Computed values

orthorhombic Hf2MoO6 (Pbcn, #60) by r²SCAN+U (remark: the magnetic order is undecided) -> largest atomic moment 1.13 μB, magnetisation 0.21 T, lead of parallel spins over the best other order 0.0 meV per magnetic atom
Cs2Au3 (Immm) by r²SCAN -> least plasma energy over polarisations 0.44 eV, ratio of the second-greatest to the greatest of the three principal plasma energies 0.86, share of sunlight that a flat surface absorbs 65 %, plasmonic quality −ε1/ε2 at 1550 nm 2.08, reflectance at 1550 nm 71 %, contrast of the reflectance between polarisations at 1550 nm 58 points
monoclinic Pt2SnO6 (C2/m, #12) by HSE06 -> calculated band gap 1.7 eV
tetragonal MgSnTeO6 (P42nm, #102) by r²SCAN -> volume 11 Å³ per atom
V-phase Sc2AlSi2(110) surface by PBEsol -> surface energy 1.6 J/m²
tetragonal ScTi4C4O (I4/mmm, #139) by r²SCAN -> volume 10 Å³ per atom
monoclinic CuNiV2O7 (P21/c, #14) by r²SCAN -> bulk modulus 101 GPa
monoclinic Sr4Dy4AgCu2AuTe6Se6 (Pm, #6) by r²SCAN+rVV10 (remark: 4f levels left out) -> calculated band gap 0.9 eV
tetragonal CaBeF4 (I41/a, #88), temperature: 100, mass of: Ca, mass: 88.9 by Boltzmann equation in the hybrid HSE06, with Ca's mass set to 88.9 -> mean lattice thermal conductivity at 100 K by the Boltzmann equation in HSE06, with one element's mass changed 10.97 W/(m K), lattice thermal conductivity in its best direction at 100 K by the Boltzmann equation in HSE06, with one element's mass changed 12.44 W/(m K), lattice thermal conductivity in its worst direction at 100 K by the Boltzmann equation in HSE06, with one element's mass changed 8.02 W/(m K), ratio of the best direction's lattice thermal conductivity to the worst's at 100 K by the Boltzmann equation in HSE06, with one element's mass changed 1.55, mean lattice thermal conductivity with one isotope of each element at 100 K by the Boltzmann equation in HSE06, with one element's mass changed 11.19 W/(m K), mean width of the phonons, as a share of their frequency, at 100 K by the Boltzmann equation in HSE06, with one element's mass changed 0.61 %
hexagonal CaGa2N2(21-30) surface (P63/mmc, #194) by r²SCAN -> surface energy 1.4 J/m²
Y3AlSi5 (P-62m), (11-21) surface by PBEsol -> surface energy 0.9 J/m²
tetragonal SrCoN (P4/mmm, #123), temperature: 300 by Boltzmann equation in r²SCAN -> mean width of the phonons, as a share of their frequency, in r2SCAN at 300 K 1.0 %, share of the lattice thermal conductivity that is tunnelling between modes at 300 K by the Boltzmann equation in r2SCAN 0.22 %
cubic Hf3N4 (I-43d) by full matrix elements in PBEsol, on HSE06's bands -> electron mobility from full matrix elements 400 cm²/(V s)
cubic TiIr2Zn(331) surface (Fm-3m, #225) by r²SCAN -> surface energy 2.7 J/m²
rutile MnO2 by HSE06, on the structure from r²SCAN+U, of the electrons alone, at long wavelengths -> refractive index in HSE06 2.915, birefringence in HSE06 0.204 [experiment: refractive index 2.4 (pyrolusite, at 589 nm)]
trigonal Ni2BeSi2 (P-3m1, #164) by PBEsol -> density 5.42 g/cm³, energy above competing phases -18 meV/atom, states at Fermi level 0.22 per eV per atom
cubic Ba6Mg23Si (Fm-3m, #225) by r²SCAN, Reuss's bound at 300 K -> Reuss bulk modulus at 300 K by r2SCAN 25.4 GPa
cubic NbW3 (Pm-3n, #223) by r²SCAN -> net moment 0.0 μB per atom
MgSn3Sb3As (P4mm) by r²SCAN -> energy of formation 0.0 eV per atom
Ca3OsN3 (Cmcm), (001) surface by r²SCAN -> work function 2.8 eV
rhombohedral LuSc7O4 (R3m, #160) by r²SCAN -> density 4.84 g/cm³, energy above competing phases 112 meV/atom, cohesive energy 5.69 eV/atom, states at Fermi level 0.40 per eV per atom
orthorhombic KBeCl2F (Pnma, #62) by r²SCAN -> net moment 0.0 μB per atom
tetragonal ZnAl2SiAs4 (I-42m, #121), temperature: 300, grain: 20, mass of: Zn, mass: 27.0 by Boltzmann equation in r²SCAN, with Zn's mass set to 27 -> mean lattice thermal conductivity at 300 K by the Boltzmann equation in r2SCAN, with one element's mass changed 57.37 W/(m K), lattice thermal conductivity in its best direction at 300 K by the Boltzmann equation in r2SCAN, with one element's mass changed 58.56 W/(m K), lattice thermal conductivity in its worst direction at 300 K by the Boltzmann equation in r2SCAN, with one element's mass changed 56.77 W/(m K), ratio of the best direction's lattice thermal conductivity to the worst's at 300 K by the Boltzmann equation in r2SCAN, with one element's mass changed 1.03, mean lattice thermal conductivity with one isotope of each element at 300 K by the Boltzmann equation in r2SCAN, with one element's mass changed 57.83 W/(m K), mean width of the phonons, as a share of their frequency, at 300 K by the Boltzmann equation in r2SCAN, with one element's mass changed 0.40 %
orthorhombic Be2CoTe3 (Imm2, #44) by HSE06 -> calculated least direct gap 2.28 eV